First-principles data

At the SOGGA level, rhombohedral VPdS2 (R-3m) shows a volume of 14.9 Å³ per atom. According to r²SCAN-L, tetragonal ordered HfSiTe0.5Se0.5 (P4mm) has a density of states within about 0.2 eV of the Fermi level of 0.180 states/eV per atom. According to HSE06, rhombohedral LaZrAs2 (R-3m) has a formation energy of -1.54 eV per atom. According to TASK, tetragonal CuAl3P2Se2 (P-4m2) has a hole mass (harmonic mean over directions) of 0.878 m_e.